First-principles data

formula & symmetry & case & functional & remark & result & measured \\
\hline
FrPdO2 & Cmcm & - & DFT-HSE06 & - & density of states within about 0.2 eV of the Fermi level 0.459 states/eV per atom & - \\
IrCuGeS4 & Imma & - & SOGGA & - & volume 16.9 Å³/atom & - \\
GaB4N4Sb & Imm2 & - & DFT-r2SCAN & - & volume 9.3 Å³/atom & - \\
WC-type ZrS & P-6m2 & +1% biaxial strain in the (10-10) plane & DFT-HSE06 & - & lowest optical phonon at the zone centre (negative if imaginary) 307.4 cm⁻¹ & - \\
Ir3Cr & Pm-3m & +2% strain applied along the [111] axis & optB86b-vdW & - & density of states within about 0.2 eV of the Fermi level 0.752 states/eV per atom; mean Fermi velocity 5.415 10⁵ m/s; spin polarisation near the Fermi level 41.75 %; largest spin moment on one atom 1.706 μB; energy relative to the unstrained cell 10.50 meV/atom; uniaxial stress, positive in tension 12.10 GPa & - \\
ZnAgAu2Y2Mg2 & P-4m2 & - & r2SCAN+SOC & - & energy of formation -0.60 eV/atom & - \\
Sn2YMg & P4/mmm & - & MACE-MPA-0 (machine-learned potential) & - & shear modulus (Hill average) 25.24 GPa; Young's modulus (Hill average) 65.65 GPa; elastic constant C11 70.87 GPa; elastic constant C12 44.27 GPa; elastic constant C13 40.35 GPa; elastic constant C33 108.4 GPa & - \\
CsC2N2Br & R-3m & - & DFT-PBEsol & doubtful & hole mass (harmonic mean over directions) 3.522 m_e & - \\
Al3NiPtCoZr3 & P-6 & - & DFT (LDA) & - & calculated band gap 0.00 eV & - \\
Al6InSb7 & R3m & - & PET-OMat-S+D3(BJ) (machine-learned potential) & - & elastic constant C44 23.22 GPa; Poisson's ratio (Hill average) 0.285; Vickers hardness (empirical estimate) 3.932 GPa; longitudinal speed of sound in a polycrystal 4.401 km/s; transverse speed of sound in a polycrystal 2.412 km/s; elastic Debye temperature 257.9 K & - \\
W2ZrO8 & C2/m & - & DFT-HSE06 & - & calculated band gap 4.86 eV & W2ZrO8 (P213): band gap 4.0 eV (powder) \\
Co3Si & Fm-3m & - & DFT-r2SCAN & without LO-TO splitting & top optical phonon 336 cm-1 & - \\